(0001)-oriented trigonal SnO2 surface (P3_121), film 8.3 angstroms in thickness by r2SCAN meta-GGA (remark: doubtful: it includes the strain energy of another functional's geometry) → surface energy σ 0.62 J/m^2
hexagonal TaNbN2 (P-6m2), neutral V_N center, 36-atom supercell, elemental reference states by DFT-LDA → formation energy E_f 5.41 eV
LaNiC2 (Amm2), (010) surface, 9.1 Å film by DFT (PBE) → density of states N(E) averaged over approximately E_F ± 0.2 eV 0.478 states/eV per atom
orthorhombic Cd2Hg2ZnS5 (Imm2) by PET-OMat-S (machine-learned potential) (remark: without LO-TO splitting) → maximum zone-center phonon frequency (no LO-TO splitting) 276 cm^-1
rhombohedral RuPdSi4 (R-3m), As_Si center (10-fold site), 1/16 substitution by DFT (PBE) → density of states N(E) averaged over approximately E_F ± 0.4 eV 0.343 states/eV per atom
(11-20)-oriented rhombohedral Al2CS surface (R3m), film 10.4 angstroms in thickness by r2SCAN+D3(BJ) → E_vac − E_VBM 4.90 eV
(0 1 0)-oriented monoclinic SiC surface (Cm), film 4.3 angstroms in thickness by DFT (PBEsol) → surface energy σ 1.10 J/m^2; vs experiment: SiC (phase not stated): mean surface energy = 2.8 J/m² (ceramic)
orthorhombic Sn2SiGeO8 (Pmmm) by r2SCAN meta-GGA → enthalpy of formation -1.97 eV per atom
PbTe (Fm-3m), (110) surface, 13.5 Å film by DFT-LDA → E_vac − E_VBM 4.88 eV; vs experiment: PbTe (Fm-3m): ionisation energy = 4.9 eV (photoemission threshold)
rhombohedral TlBiTe2 (R-3m), Zn_Tl center, 1/7 substitution by HSE06 hybrid DFT (remark: doubtful) → total spin moment per cell 1 μ_B
trigonal ZrSnS3Se (P3m1) by r2SCAN+D3(BJ) → cell parameter a 3.705 Å, unit-cell edge length c 11.93 Å
(0 1 0)-oriented monoclinic PdNiSi2 surface (P2_1/m), film 3.4 angstroms in thickness by DFT (PBE) (remark: doubtful) → density of states N(E) averaged over approximately E_F ± 0.2 eV 0.522 states/eV per atom
monoclinic ScAlSi2O7 (C2) by r2SCAN meta-GGA → mean atomic volume 10.4 Å³ per atom
(11-20)-oriented rhombohedral In4GaP3As2 surface (R3m), film 6.2 angstroms in thickness by PBE+D3 → electron affinity 4.60 eV
(0 0 1)-oriented orthorhombic PdNi surface (Pmmn), film 5.4 angstroms in thickness by DFT (PBE) → calculated energy band gap 0.00 eV
(1 0 0)-oriented tetragonal In5PAs4 surface (I-4m2), film 6.5 angstroms in thickness by r2SCAN meta-GGA → electron affinity 4.39 eV